harmonic transition-state theory on rev-vdW-DF2 run on surface reaction N(CH3)2* → CH3NCH2* + H* on the Ni-terminated δ-Ni2Si(100) surface (axes b < a < c) (remark: this method missed its lab check on barriers) finished: log10 k_fwd (s⁻¹) at 200 °C = 6.6, log10 k_fwd (s⁻¹) at 300 °C = 7.8, log10 k_fwd (s⁻¹) at 400 °C = 8.7, base-10 logarithm of the per-site reverse rate constant in s⁻¹ at 300 °C and unit coverages = 8.5
PBEsol on rescaled r2SCAN geometries run on Rh [Fm-3m], free-standing 1.1 nm thick (111) film, 5 atomic layers, with 8 Cl atoms/nm² adsorbed in an ordered layer on the top face, 300 K, current along [10-1] (remark: not checked against measurements; the adsorbed atoms are so close that they probably repel and overlap; for the clean film: functionals differ widely on its moments) finished: ballistic conductance ratio G/G_clean (same crystallographic direction) = 0.811